Simulation summary

AlN, Ag_Al, charge 0, spin 1, about C1 symmetry, nucleus: N with 3 Al at 1.88 Å and 1 Ag at 2.17 Å, 3.42 Å from the atom with the most spin
functional: HSE06
a_iso(¹⁴N): 10.8 MHz
¹⁴N dipolar HFCC A_dip (A∥ = A_iso + 2A_dip): 10.3 MHz
¹⁴N nuclear quadrupole coupling constant: 3.79 MHz
quadrupolar asymmetry parameter η_Q: 0.04
atomic spin population (Voronoi partitioning): 0.428 electrons
spin-up minus spin-down s occupation in the atom's PAW sphere: 0.013 electrons